{"formula": "orthorhombic Co3Mo(100) surface", "sg": "No. 59", "case": "4.0 Å thick film", "xc": "r2SCAN", "remark": "doubtful", "surface energy per unit area [J m-2]": 2.6}
{"formula": "Ag2CdSiS3Te", "sg": "Cm", "case": "(010) surface, 15.7 Å film", "xc": "r2SCAN+SOC", "remark": "doubtful: it includes the strain energy of another functional's geometry", "surface energy per unit area [J m-2]": 0.3}
{"formula": "tetragonal ordered PbSe0.5Te0.5(110) surface", "sg": "No. 129", "case": "9.4 Å thick film", "xc": "PET-OMat-S (machine-learned potential)", "surface energy per unit area [J m-2]": 0.2}
{"formula": "trigonal Co2IrTi3(10-10) surface", "sg": "No. 164", "case": "11.0 Å thick film", "xc": "SevenNet-0 (machine-learned potential)", "surface energy per unit area [J m-2]": 1.6}
{"formula": "orthorhombic Hf2In3Mg(100) surface", "sg": "No. 65", "case": "4.2 Å thick film", "xc": "r2SCAN+SOC", "remark": "doubtful: it includes the strain energy of another functional's geometry", "surface energy per unit area [J m-2]": 1.5}
{"formula": "CaTl2I4", "sg": "C2/m", "case": "(100) surface, 13.0 Å film", "xc": "HSE06", "remark": "doubtful: it includes the strain energy of another functional's geometry", "surface energy per unit area [J m-2]": 0.0}
{"formula": "tetragonal AgZr4(101) surface", "sg": "No. 139", "case": "9.4 Å thick film", "xc": "PBEsol", "surface energy per unit area [J m-2]": 1.9}
{"formula": "orthorhombic CaCu2Mg5(100) surface", "sg": "No. 71", "case": "10.2 Å thick film", "xc": "PET-MAD-S 1.6 (machine-learned potential)", "surface energy per unit area [J m-2]": 0.9}